## LaTeO [Cmce], +1% biaxial strain in the (001) plane
SevenNet-l3i5 (machine-learned potential) results
volume: 24 Å3/atom

## ordered Zr0.5Ti0.5Pd [P4/mmm], -1.5% biaxial (001) strain at constant perpendicular cell length
DFT (r2SCAN) results
average distance from each atom to its closest neighbor: 2.719 Å
minimum first-shell coordination distance d_min of Zr: 2.961 Å
longest Zr bond length in the first coordination shell: 3.055 Å